First-principles data

Within SevenNet-0+D3(BJ) (machine-learned potential), cristobalite-like boron arsenate is found to have a ΔH_f of -1.72 eV atom⁻¹. Within SevenNet-l3i5+D3(BJ) (machine-learned potential), a Si_As center (site 1 of 8) in Ga3InAs4 (No. 8) (substituted fraction x = 1/24) is found to have a substitutional energy of 1.15 eV. Within PBE, a (100)-oriented surface of SnHfO4 (No. 65) (13.4 Å thick film) is found to have a theoretical direct band gap of 1.281 eV. A (100)-oriented surface of SnTiSr2O6 (No. 87) (8.5 Å thick film) was studied in r²SCAN, where its theoretical direct band gap equals 3.011 eV. Within PBEsol, the (110) surface of MoB (I41/amd) (4.4 Å film) is found to have a density of states within about 0.4 eV of the Fermi energy of 0.507 states/eV per atom. Within HSE06, a neutral Va_Hf center (site 3 of 3) in ZrHf3Se8 (No. 10) (supercell of 24 atoms) (remark: doubtful: the moment doesn't fit the electron count, so bands are partly filled on this k-mesh) is found to have a theoretical HOMO-LUMO energy gap ΔE_HL of 0.000 eV, a total spin moment m_s of the cell of 1.25 μ_B and a maximum local spin moment of 0.147 μ_B. Cd2MgCu3P4 (No. 111) was studied in PBEsol, where its ΔH_f equals 0.01 eV atom⁻¹. A neutral Ga_i center in zinc-blende gallium phosphide (supercell of 32 atoms, under phosphorus-rich conditions) was studied in SevenNet-l3i5+D3(BJ) (machine-learned potential), where its defect formation enthalpy ΔH_f equals 3.29 eV. Within HSE06@PBE, norsethite MgBaC2O6 (No. 166) is found to have a theoretical energy gap of 6.12 eV. A (11-20)-oriented surface of copper chromium disulfide (No. 160) (6.9 Å thick film) was studied in PBEsol, where its surface energy σ equals 0.75 J/m^2. A neutral As-on-Al antisite in GaAl3As3Sb (R3m) (32-atom cell) was studied in r²SCAN, where its average nearest-neighbor outward relaxation at the defect site equals 0.125 Å and its greatest distance moved by any host atom equals 0.195 Å. Within PBE+D3(BJ), a sheet of WCu2S2Se2 (No. 42) (layer count 2) is found to have an energy of cleavage of 0.45 J/m^2. Within PBEsol, a Ni_Ti center (site 1 of 2) in BST50 (No. 160) (substituted fraction x = 1/8) is found to have a cell parameter a of 5.539 Å, a lattice parameter c of 13.58 Å, an average of the 6 shortest interatomic distances from the doping site of 1.919 Å and a per-atom volume change ΔV/V_0 of -1.821 %. An Ag_Li center in HgLiNa (No. 187) (substituted fraction x = 1/12) was studied in PBEsol (remark: doubtful: it includes the strain energy of another functional's geometry), where its substitutional energy equals 0.19 eV. Hf3VO8 (C222) was studied in PBEsol (remark: doubtful), where its density of states within about 0.4 eV of the Fermi energy equals 0.279 states/eV per atom and its spin polarization around the Fermi energy equals 99.04 %. Within SCAN, A15 IrNb3 is found to have a density of states within about 0.4 eV of the Fermi energy of 0.636 states/eV per atom.